Simulation summary

Compound  Symmetry  Case  Theory  Remark  Result
hexagonal lanthanum oxide  P-3m1  P atom occupying an O lattice site, 2d site, 4 La + 3 O neighbours, mean distance 2.60 Å  DFT-HSE06  r2SCAN misplaces the host's 4f levels; an unsure finite-size correction; the host's gap may be too narrow; not checked against measurements  transition level above valence band (+5/-1) 2.97 eV; transition level below conduction band (+5/-1) 2.31 eV
wurtzite AlN  P63mc  Ge on N's site, net spin 1 μB at charge 0 and 0 μB at charge -1  DFT-r2SCAN  this method missed its lab check  transition level above valence band (0/-1) 2.44 eV; transition level below conduction band (0/-1) 2.46 eV
m-hafnium oxide  -  Ti atom occupying a Hf lattice site, total magnetization (μB): 1 for q = +1, 0 for q = 0  DD-r²SCAN  the host itself traps this carrier about as well  transition level above valence band (+1/0) 0.81 eV; transition level below conduction band (+1/0) 5.77 eV
Fe_W with adjacent adsorbed H in monolayer 2H-WSe2 without substrate  -  -  r²SCAN+rVV10 + spin-orbit coupling  the same atoms are lower as another defect; such values missed their lab check  transition level above valence band (-1/-2) 2.04 eV; transition level below conduction band (-1/-2) -0.63 eV; transition level relative to the vacuum level (-1/-2) -3.05 eV